Computed values

Compound & Symmetry & System & Theory & Remark & Highest phonon wavenumber at q = 0 (without LO–TO splitting) [cm⁻¹] \\
\hline
RbLi2SbBr6 & R-3 & +1.6% equibiaxial strain in (0001) & DFT-PBEsol & without LO-TO splitting & 259 \\
NiAgGaAl & F-43m & - & GAM & without LO-TO splitting & 271 \\
SrYScTe4 & P2/m & +1.6% biaxial strain in the (001) plane & DFT (r2SCAN) & without LO-TO splitting & 216 \\
Li3VSe2Te2 & Cmm2 & keeping the Li3NbSe2Te2 lattice & DFT (r2SCAN) & without LO-TO splitting & 412 \\